Within HSE06, Ti on the Ga site in zinc-blende gallium arsenide (charge 0, spin 1/2, about D2d symmetry, nucleus: Ti with 4 As at 2.51 to 2.52 Å, part of the defect and with the most spin) (remark: transition-metal guests' couplings missed their lab check; much of the isotropic part may be the PAW potential's error; the orbital term is left out, and may be large) is found to have an isotropic part of the ⁴⁷Ti hyperfine tensor of 25.7 MHz.

Within r2SCAN on HSE06 geometries, Al on the Ti site next to H at an interstitial site in rutile titanium dioxide (charge +1, spin 1/2, about C1 symmetry, nucleus: Ti with 6 O at 1.83 to 2.16 Å, 2.14 Å from the atom with the most spin) (remark: in a test radical the isotropic part was over 25% off the all-electron value) is found to have an isotropic part of the ⁴⁷Ti hyperfine tensor of 4.00 MHz and an axial component of the ⁴⁷Ti hyperfine tensor, (A∥ − a_iso)/2 of -0.22 MHz.